## rutile GeO2 (space group P42/mnm, tetragonal), indium atom occupying a germanium lattice site
HSE06 results
distance from the In atom to its nearest neighbour, O (charge 0): 2.02 Å
displacement of the In atom from the lattice site (charge 0): 0.09 Å
distance from the In atom to its nearest neighbour, O (charge -1): 2.06 Å
displacement of the In atom from the lattice site (charge -1): 0.00 Å

## β-Ga2O3 (space group C2/m), In on Ga's site, on the 4i site with 6 O neighbours at a mean 2.00 Å
DD-RSH-CAM results
remark: this charge state isn't settled
distance from the In atom to its nearest neighbour, O (charge +2): 2.02 Å
displacement of the In atom from the lattice site (charge +2): 0.30 Å
distance from the In atom to its nearest neighbour, O (charge +1): 2.07 Å
displacement of the In atom from the lattice site (charge +1): 0.06 Å
distance from the In atom to its nearest neighbour, O (charge 0): 2.07 Å
displacement of the In atom from the lattice site (charge 0): 0.03 Å

## TiZrPb2O6 (space group R3m, rhombohedral), indium atom occupying a zirconium lattice site
DD-RSH-CAM results
remark: this charge state isn't settled
distance from the In atom to its nearest neighbour, O (charge +3): 2.09 Å
displacement of the In atom from the lattice site (charge +3): 0.24 Å
distance from the In atom to its nearest neighbour, O (charge +2): 2.02 Å
displacement of the In atom from the lattice site (charge +2): 0.46 Å
distance from the In atom to its nearest neighbour, O (charge -1): 2.08 Å
displacement of the In atom from the lattice site (charge -1): 0.07 Å

## Al2MgO4 spinel, indium atom occupying an aluminum lattice site
DD-RSH-CAM results
remark: this charge state isn't settled
distance from the In atom to its nearest neighbour, O (charge +2): 2.02 Å
displacement of the In atom from the lattice site (charge +2): 0.18 Å
distance from the In atom to its nearest neighbour, O (charge +1): 2.05 Å
displacement of the In atom from the lattice site (charge +1): 0.11 Å
distance from the In atom to its nearest neighbour, O (charge 0): 2.10 Å
displacement of the In atom from the lattice site (charge 0): 0.00 Å

## YAG (Al5Y3O12), indium atom occupying an yttrium lattice site
r²SCAN results
distance from the In atom to its nearest neighbour, O (charge +1): 2.19 Å
displacement of the In atom from the lattice site (charge +1): 0.26 Å
distance from the In atom to its nearest neighbour, O (charge 0): 2.24 Å
displacement of the In atom from the lattice site (charge 0): 0.00 Å

## anatase TiO2 (space group I41/amd), In on Ti's site
DD-RSH-CAM results
remark: this charge state isn't settled
distance from the In atom to its nearest neighbour, O (charge +3): 2.02 Å
displacement of the In atom from the lattice site (charge +3): 0.16 Å
distance from the In atom to its nearest neighbour, O (charge +2): 2.03 Å
displacement of the In atom from the lattice site (charge +2): 0.14 Å
distance from the In atom to its nearest neighbour, O (charge 0): 2.07 Å
displacement of the In atom from the lattice site (charge 0): 0.03 Å

## sinoite (Si2ON2), indium atom occupying a silicon lattice site
HSE06 results
distance from the In atom to its nearest neighbour, O (charge +1): 1.92 Å
displacement of the In atom from the lattice site (charge +1): 0.33 Å
distance from the In atom to its nearest neighbour, O (charge 0): 1.94 Å
displacement of the In atom from the lattice site (charge 0): 0.35 Å
distance from the In atom to its nearest neighbour, O (charge -1): 1.97 Å
displacement of the In atom from the lattice site (charge -1): 0.20 Å